Simulation summary

trigonal cesium niobium sulfide CsNb3S6 (No. 162) by r2SCAN meta-GGA -> reflectance difference between polarizations at 555 nm 4 points
orthorhombic cadmium diarsenide (No. 33) by HSE06+D3 -> E_form -0.04 eV per atom; vs experimental value: CdAs2 (I4122): formation enthalpy = -17.6 kJ/mol (298.15 K)
rhombohedral lutetium niobium oxide Lu4Nb2O11 (No. 155) by r2SCAN meta-GGA (remark: without LO-TO splitting) -> highest phonon wavenumber at q = 0 (without LO–TO splitting) 903 cm⁻¹
NASICON-type Na4Zr2Ge3O12 by r2SCAN meta-GGA -> E_form -2.44 eV per atom
trigonal B3 Br2 Li2 N3 (No. 150) by HSE06 hybrid DFT -> calculated smallest direct band-gap energy Eg,dir 4.99 eV
hexagonal Sc-Cu-Sn compound ScCuSn (No. 186) by r2SCAN meta-GGA -> mass per unit volume 6.59 g/cm3, formation energy ΔEcp relative to the most competing phases 18 meV/atom, atomization energy per atom 4.32 eV per atom, DOS at EF 0.15 per eV per atom
trigonal Br1 In1 Pb3 S3 (No. 156) by r2SCAN meta-GGA -> cell volume per atom 29.1 Å³ per atom
cubic beryllium zirconium fluoride BeZrF6 (No. 225) by HSE06 hybrid DFT -> calculated bandgap energy 8.74 eV
tetragonal radium lead bromide RaPbBr4 (No. 123) by r²SCAN+rVV10 -> min. optical phonon freq. -6 cm⁻¹, highest vibrational frequency 137 cm⁻¹
hexagonal Mg-Ga compound Mg5Ga3 (No. 193) by r2SCAN meta-GGA -> E_form -0.13 eV per atom
tetragonal magnesium ruthenium silicide MgRu4Si3 (No. 123) by r2SCAN meta-GGA -> shear modulus μ 124.1 GPa, Young modulus 318 GPa
monoclinic Ca1 O6 Pb2 Te1 (No. 14) by DD-r²SCANH with spin-orbit coupling -> calculated bandgap energy 4.42 eV